{"compound": "amorphous InGaZnO4 of low density (5.53 g/cm³)", "system": "O atom (bonded to 2 In, 1 Ga and 1 Zn; 2.57 Å from the defect) at an O vacancy holding one H (charge +1; as H on metal; the missing O was bonded to 2 In, 1 Ga and 1 Zn; nearest metals Ga at 1.8 Å, In at 2.2 Å, In at 2.6 Å, Zn at 3.6 Å and Zn at 3.7 Å)", "method": "DFT (r2SCAN)", "remark": "such values missed their lab check; a learned potential made the glass; includes a lasting rearrangement of the glass", "¹⁷O NMR quadrupolar coupling parameter C_Q [MHz]": 3.42, "EFG tensor asymmetry": 0.38}